C in Fd-3m, interstitial Fe
functional: DD-RSH-CAM
closest iron–carbon distance, charge state +2: 1.73 Å
closest iron–carbon distance, charge state +1: 1.70 Å
closest iron–carbon distance, charge state 0: 1.71 Å
closest iron–carbon distance, charge state -1: 1.69 Å
closest iron–carbon distance, charge state -2: 1.66 Å

4H-silicon carbide in P6₃mc, Fe_C center, at the 2a Wyckoff position with 4 Si nearest neighbours, average distance 1.89 Å
functional: r2SCAN
closest iron–carbon distance, charge state +3: 2.03 Å
displacement of Fe from the lattice site in charge state +3: 1.54 Å
closest iron–silicon distance, charge state +2: 2.15 Å
displacement of Fe from the lattice site in charge state +2: 1.02 Å
closest iron–silicon distance, charge state +1: 2.09 Å
displacement of Fe from the lattice site in charge state +1: 1.12 Å